Calculated properties

r²SCAN+rVV10 run on (2×2)-O_hcp/Ru(0001) at θ_O = 0.25, Si atom (in C8H20N2Si; bonded to 2 N, and to O and Ru of the surface) of reacted SiH2(NHtBu)2 (split into C8H20N2Si (on O and Ru) and 2 × H (on Ru)), coverage 0.57 × 10¹⁴ cm⁻² (remark: other products may be lower) finished: minimum bond distance r_min(Si–N) = 1.71 Å, longest Si-N bond distance = 1.81 Å, Si–O bond length to the surface = 1.63 Å, Si–Ru bond length to the surface = 2.48 Å, vertical distance above the highest heavy atom of the adsorbate-free surface = 1.0 Å
r²SCAN+rVV10 run on pristine (0001) facet of β-phase Si3N4, surface Si atom (bonded to 3 N, and to N of the adsorbate; 0.3 Å below the adsorbate-free surface's top heavy atom; one of 3 alike) beside intact adsorbed Ti(NMe2)4, coverage 0.67 × 10¹⁴ cm⁻² (remark: the surface is metastable, as it has a lower form; at best metastable, as a reacted form is lower) finished: minimum bond distance r_min(Si–N) = 1.63 Å, longest Si-N bond distance = 1.82 Å, silicon–nitrogen bond distance to the adsorbate = 1.86 Å